Task: estimate the r²SCAN result for an O atom (bonded to 1 In, 1 Ga and 1 Zn; 2.87 Å from the defect) at an O vacancy holding two H (charge 0; as two H on metals; the missing O was bonded to 2 In, 1 Ga and 1 Zn; nearest metals In at 2.1 Å, Zn at 2.2 Å, Ga at 2.3 Å, In at 2.6 Å and Zn at 3.0 Å) in amorphous InGaZnO4 (a-InGaZnO4) (remark: such values missed their lab check; a learned potential made the glass).
Answer: ¹⁷O quadrupolar coupling constant C_Q 5.31 MHz and asymmetry parameter of the nuclear quadrupole interaction 0.77